DFT results

r²SCAN run on monoclinic RhGa₂Si₂ (C2/m) finished: magnetic moment = 0.00 μB per atom
r²SCAN run on Zr2TcIn (Fm-3m), spin-orbit: if heavy finished: phonon-limited resistivity at 300 K along the best direction = 71.90 μΩ cm, ratio of the highest to the lowest resistivity by direction = 1.00, phonon-limited resistivity at 77 K by Ziman's formula in r2SCAN, with any correction for spin-orbit coupling = 12.94 μΩ cm, rise of the phonon-limited resistivity with temperature at 300 K in r2SCAN, with any correction for spin-orbit coupling = 0.353 % per K, Drude lifetime of the electrons at 300 K in r2SCAN, with any correction for spin-orbit coupling = 8.6 fs, plasma energy in r2SCAN, with any correction for spin-orbit coupling = 2.82 eV
r²SCAN run on cubic Co₇Pd (Fm3̄m) finished: bulk modulus = 202 GPa
derived from displacements and Berry phases for the dielectric response (r2SCAN+U) run on triclinic CaLaFeSbO₆ (P1) finished: mean frequency of the polar vibrations = 189 cm⁻¹